{"formula": "otherwise H-passivated Si(001) 2×1 strained +1.5% in plane", "case": "reaction Cl* + H* → HCl(g) (recombinative desorption; both atoms leave one Si atom) with both atoms from the first of two neighbouring top atoms that aren't dimerised (SiH-Cl and SiH-H), 2.44 nm² surface cell", "xc": "transition-state theory on rev-vdW-DF2//r²SCAN+rVV10", "remark": "r2SCAN+rVV10 missed its lab check on barriers", "log10[k(400 °C)/s⁻¹]": -4.1, "log10[k(600 °C)/s⁻¹]": 0.1, "log10[k(800 °C)/s⁻¹]": 2.7, "log10[k(1000 °C)/s⁻¹]": 4.4}
{"formula": "bare (0001) surface of α-Al2O3", "case": "ordered monolayer of the thiol C12H26S (R-SH → RS* + H*, R = dodecyl, H* on a surface anion), molecules packed at 3.41 per nm², 2 to a cell", "xc": "BEEF-vdW on rev-vdW-DF2 geometries", "remark": "this kind of calculation missed its lab check; such changes were mostly too negative", "work function shift ΔΦ on coating (vacuum-level step, excluding band bending) [eV]": 1.09}
{"formula": "gaseous SnCl4(py)", "case": "name: tetrachloro(pyridine)tin", "xc": "binary-encounter-Bethe (BEB) theory on Hartree-Fock orbitals with an ωB97M-V threshold", "remark": "not checked against measurements", "electron-impact ionisation rate coefficient for Maxwellian electrons at kT = 2 eV [m³/s]": 4.1e-16, "electron-impact ionisation rate coefficient for Maxwellian electrons at kT = 3 eV [m³/s]": 4.1e-15, "electron-impact ionisation rate coefficient for Maxwellian electrons at kT = 5 eV [m³/s]": 3.1e-14, "electron-impact ionisation rate coefficient for Maxwellian electrons at kT = 10 eV [m³/s]": 1.7e-13}
{"formula": "[As(OH)3](aq) + C3H4O4(aq) = [As(C3H3O4)(OH)2](aq) + H2O", "case": "ligand, in any protonation state: malonate", "xc": "ωB97M-V/C-PCM//B3LYP-D4 with no outer waters", "remark": "not checked against measurements, and ωB97M-V/SMD's mean absolute error on binding constants is 8.1 log units", "log_10 K (25 °C)": -1.9}
{"formula": "H_i defect in amorphous In-Ga oxide, cation ratio In:Ga = 1:2", "case": "Fermi energy at EC, chemical potential set by ½H2", "xc": "HISS", "remark": "a learned potential made the glass; not checked against measurements", "standard deviation among samples of the formation energy at the energetically most favorable site, charge +1 [eV]": 0.20, "SD over samples of E_f at the most stable site (q = -1, hydride only at q = -1) [eV]": 0.12}
{"formula": "adsorbed atomic oxygen on (0001)-oriented Co bearing a complete hydrogen adlayer in fcc hollows", "case": "adsorbate loading of 1.19 per nm²", "xc": "r²SCAN+rVV10", "remark": "at best metastable, as a reacted form is lower in r2SCAN+rVV10; a bond of the surface opens", "min. d(O–Co), adsorbate O to surface Co [Å]": 1.85}
{"formula": "VN/o-HfO2/VN stack in short circuit ((001)-oriented Pca2_1 film, V-terminated (111) electrodes)", "case": "monodomain film of 8 cation layers, rocksalt VN electrodes strained to the film lattice, sharp interfaces, P relative to cubic fluorite", "xc": "RPBE on r²SCAN+rVV10 geometries", "remark": "the same calculation in r2SCAN+rVV10 missed its lab check; includes any change in the interface's bonding", "change in electron Schottky barrier height on polarization reversal (P away from minus toward the electrode) [eV]": -0.31}
{"formula": "initially clean Ag(100) after adsorption of 9.0 Br atoms per nm²", "case": "1.33 nm² surface cell", "xc": "rev-vdW-DF2//r²SCAN+rVV10", "remark": "a rebuilt layer, which a real surface needn't reach; r2SCAN+rVV10 missed its lab check on level shifts", "work function [eV]": 6.09, "Φ(modified) − Φ(unmodified) [eV]": 1.56}